With r²SCAN, we obtain for the cesium thorium sulfide CsTh3S4 (No. 166) a formation energy of -2.00 eV/atom.
With r²SCAN, we obtain for the sodium hafnium ruthenium hydride NaHfRuH6 (No. 146) a formation energy of -0.29 eV/atom.
Calculations on Li3Sn (R-3m) with r²SCAN yield a formation energy of -0.43 eV/atom.
Calculations on Br1 Cs3 Ge2 Pt2 (No. 63) with r2SCAN+rVV10 yield a formation energy of -0.80 eV/atom.
With r²SCAN, we obtain for ordered Hf0.5Ti0.5Os (No. 225) a formation energy of -0.74 eV/atom.
Calculations on yttrium hypocarbide (No. 227) with r2SCAN+rVV10 yield a formation energy of -0.41 eV/atom.
Calculations on F6 Po1 Sn1 (No. 225) with r²SCAN yield a formation energy of -2.29 eV/atom.
With r2SCAN+rVV10, we obtain for the sodium barium arsenide Na4BaAs2 (No. 166) a formation energy of -0.76 eV/atom.
With vdW-DF3-opt2, we obtain for β-indium(II) selenide (No. 194) a formation energy of -0.48 eV/atom. In experiments on InSe (phase not stated), the formation enthalpy is -28 kcal/mol, or -0.607 eV/atom (298 K).
Calculations on CsPt2P2 (I4/mmm) with r²SCAN yield a formation energy of -0.58 eV/atom.
Calculations on Ca2MgNi3N3 (P42/mmc) with r²SCAN yield a formation energy of -0.65 eV/atom.
With r²SCAN, we obtain for B2 P1 Ti1 V1 (No. 156) a formation energy of -0.99 eV/atom.
Calculations on the cesium copper oxide CsCuO (No. 63) with rev-vdW-DF2 yield a formation energy of -1.07 eV/atom.
With r2SCAN+rVV10, we obtain for the potassium gold bismuth antimonide K3Au3BiSb (No. 160) a formation energy of -0.46 eV/atom.
Calculations on Ac1 H1 Li1 Sb1 (No. 156) with r²SCAN yield a formation energy of -1.07 eV/atom.
Calculations on the lithium platinum antimonide Li2PtSb (No. 216) with r²SCAN yield a formation energy of -0.73 eV/atom.